{"formula": "hexagonal CoCuSn2", "sg": "No. 187", "xc": "PET-OMat-S (machine-learned potential)", "bulk modulus K [GPa]": 90}
{"formula": "tetragonal B2CoFe", "sg": "No. 119", "xc": "WC", "electronic density of states near the Fermi level (within about 0.2 eV) [states/eV per atom]": 0.526, "electron spin polarization in an energy window around EF [%]": -46.63, "highest spin magnetic moment among all atomic sites [μ_B]": 1.590}
{"formula": "B2NP", "sg": "R3m", "xc": "GGA-PBE", "crystallographic density Dx [g/cc]": 3.118, "average nearest-neighbor distance [angstrom]": 1.694, "a [angstrom]": 2.914, "cell parameter along the c axis [angstrom]": 14.47, "mean P-site bond distance (CN = 4) [angstrom]": 1.882}
{"formula": "trigonal lanthanum gadolinium oxide (LaGdO3)", "sg": "No. 156", "case": "(0001)-plane biaxial strain: +2%, cell clamped out of plane", "xc": "MACE-MPA-0 (machine-learned potential)", "E_strain [meV/atom]": 11.85, "average in-plane stress (tensile positive) [GPa]": 5.847}